Computed values

Task: estimate the MS2 result for InAl2GaPAs3 (space group Pm) (+1.5% biaxial strain in the (001) plane, other dimensions held).
Answer: energy relative to the unstrained cell 5.718 meV/atom and mean in-plane stress, positive in tension 2.537 GPa

Q: What does PBE+D3(BJ) give for hexagonal TaMoS4 (space group #187) (+3% isotropic strain within the (0001) plane)?
A: The strain normal to the (0001) plane is -0.677 %.

Q: What does DFT-PBE give for δ-titanium mononitride?
A: The density of states within about 0.2 eV of the Fermi level is 0.427 states/eV per atom and the mean Fermi velocity is 6.993 10⁵ m/s.

Q: What does vdW-DF-C09 give for 2H-CuAlO2 (space group P63/mmc) (-2% biaxial strain in the (0001) plane)?
A: The calculated smallest direct gap is 2.554 eV.

Q: What does DFT-PBE give for CdMnO2 (space group Pmmm)?
A: The net magnetic moment is 0.00 μB per atom.

Task: estimate the DFT-PBEsol result for monoclinic CoAu2Cu (space group #12) (+2% isotropic strain within the (100) plane).
Answer: volume 14.6 Å³ per atom

Task: estimate the EAM (force field) result for hexagonal close-packed rhenium (+1% isotropic strain within the (11-20) plane).
Answer: energy relative to the unstrained cell 5.958 meV/atom and mean in-plane stress, positive in tension 6.488 GPa

Task: estimate the r2SCAN+D3(BJ) result for orthorhombic InAl3Sb2As2 (space group #38).
Answer: transverse speed of sound in a polycrystal 2.746 km/s and elastic Debye temperature 303.3 K

When AgI (phase not stated) is measured, the formation enthalpy is -0.32 eV/atom (298 K).
Q: What does DFT-PBEsol give for NaCl-type silver(I) iodide?
A: The formation energy is -0.31 eV per atom.

Q: What does hybrid DFT (HSE06) give for In2PAs (space group P-4m2)?
A: The calculated smallest direct gap is 0.426 eV.

Q: What does DFT-PBE give for trigonal ScAlP2 (space group #156) (at 1 gigapascals)?
A: The change in volume is -1.399 %.

Task: estimate the PET-OMAD-S (machine-learned potential) result for cubic LiPtCd2 (space group #225).
Answer: volume 16.7 Å³ per atom

Q: What does DFT-PBEsol give for monoclinic Mg2GeO2S2 (space group #8) (+1.2% isotropic strain within the (001) plane)?
A: The lattice constant a is 11.73 Å, the lattice constant b is 6.781 Å, the lattice constant c is 5.431 Å, the density is 3.342 g/cm³, the mean distance to the nearest neighbour is 2.016 Å and the shortest distance from Mg to its first shell of neighbours is 2.100 Å.

Task: estimate the PET-OMAD-S (machine-learned potential) result for monoclinic In2Ga5As2Sb5 (space group #8).
Answer: formation energy -0.13 eV per atom

Q: What does PBEsol+D3(BJ) give for rock-salt silver monofluoride (space group #225)?
A: The mean Fermi velocity is 2.193 10⁵ m/s.

Q: What does DFT (r2SCAN) give for rhombohedral LiLa2FeO6 (space group #148) (-2.4% isotropic strain within the (0001) plane)?
A: The strain normal to the (0001) plane is 1.593 %.